Calculated properties

We ran r²SCAN+SOC on Cu4AlInS6 (Cm) (uniaxial strain ε = -2% along [001]) and found that its DOS within ~0.4 eV of EF is 0.514 states/eV per atom.

When Sc2MnTiO6 (R3) is calculated with PET-OMat-S (machine-learned potential), the modulus of rigidity (Hill average) is 68.08 GPa, the E_VRH is 178.4 GPa, the C11 is 278.9 GPa, the C12 is 139.2 GPa, the C13 is 95.02 GPa and the C33 is 218.1 GPa.

When La2Ru2Al2C (C2/m) is calculated with PBEsol, the volume per atom is 19.5 Å^3/atom.

When BaSbAsO6 (P312) is calculated with MACE-MPA-0 (machine-learned potential), the bulk modulus is 92 GPa.

We ran EAM (force field) on Fe6CoNi (P-6m2) and found that its C44 is 32.97 GPa, its Poisson's ratio (Hill) is 0.386, its polycrystalline longitudinal sound velocity is 4.524 km/s, its transverse wave speed cT in a polycrystalline solid is 1.947 km/s and its θD from elastic constants is 289.6 K.

We ran SevenNet-l3i5 (machine-learned potential) on VCr7 (I4/mmm) (remark: without LO-TO splitting) and found that its highest-frequency Γ mode without LO–TO splitting is 338 cm-1.

We ran r2SCAN on Cd3Zn5S6Te2 (P3m1) and found that its conduction-band effective mass is 0.16 m_e.

When ZrCu2Sn (P6_3/mmc) is calculated with LAK, the DOS within ~0.2 eV of EF is 0.207 states/eV per atom.

We ran PET-OMat-S (machine-learned potential) on Pt2NiAl3 (P-4m2) and found that its C44 is 22.38 GPa, its Poisson's ratio (Hill) is 0.424, its polycrystalline longitudinal sound velocity is 4.316 km/s, its transverse wave speed cT in a polycrystalline solid is 1.570 km/s and its θD from elastic constants is 207.3 K.

We ran PBEsol on V11Fe (Immm) and found that its DOS within ~0.4 eV of EF is 1.331 states/eV per atom, its modulus of rigidity (Hill average) is 45.42 GPa, its E_VRH is 127.0 GPa, its Poisson's ratio (Hill) is 0.398, its polycrystalline longitudinal sound velocity is 6.292 km/s and its transverse wave speed cT in a polycrystalline solid is 2.590 km/s.

When ordered Cs0.75Rb0.25O2 (C2) is calculated with HSE06 (remark: doubtful: it includes the strain energy of another functional's geometry), the heat of formation is -0.52 eV per atom.

When NiZnAs (P4/nmm) is calculated with LDA (remark: doubtful: it includes the strain energy of another functional's geometry), the relative energy vs. the F-43m polymorph is 11.69 meV/atom.

When MgZnSeTe (R3m) is calculated with AM05, the C13 is 30.53 GPa, the C33 is 84.58 GPa, the C44 is 13.38 GPa, the Poisson's ratio (Hill) is 0.339, the polycrystalline longitudinal sound velocity is 3.926 km/s and the transverse wave speed cT in a polycrystalline solid is 1.938 km/s.

We ran r2SCAN on KAg2AsCl6 (R-3) and found that its volume per atom is 28.5 Å^3/atom.

We ran LDA on CuClI (P21/m) and found that its DOS within ~0.2 eV of EF is 1.244 states/eV per atom.

We ran rev-vdW-DF2 on Bi3SbS2Te4 (R3m) and found that its volume per atom is 31.0 Å^3/atom.

We ran EAM (force field) on Fe3Cu5 (P2/m) (at a pressure of 8 GPa) and found that its volume per atom is 11.3 Å^3/atom.

When HgCu5 (P4/mmm) is calculated with HSE06, the DOS within ~0.2 eV of EF is 0.237 states/eV per atom.

When Ba2FeCuO4 (C2/m) (at 4.5 GPa) is calculated with HISS, the volume per atom is 16.2 Å^3/atom.

When Li7Nb12N24 (P-1) is calculated with HSE06, the heat of formation is -0.52 eV per atom.

When orthorhombic Al2W3O12 is calculated with HSE06, the calculated smallest direct gap is 6.194 eV.

We ran PET-OMat-S (machine-learned potential) on Rh4Cu2In2BC (I4/mmm) and found that its modulus of rigidity (Hill average) is 51.67 GPa, its E_VRH is 141.0 GPa, its C11 is 312.8 GPa, its C12 is 142.8 GPa, its C13 is 103.4 GPa and its C33 is 252.2 GPa.

We ran HSE06+BSE on C2HgN2Se2 (P2_1/c) (uniaxial strain ε = -3% along [010]) and found that its lowest direct exciton binding energy is 0.963 eV and its spectral position of the lowest-energy bright exciton is 2.634 eV.

When AlB5N4P2 (P-6m2) is calculated with r²SCAN+rVV10, the volume per atom is 12.0 Å^3/atom.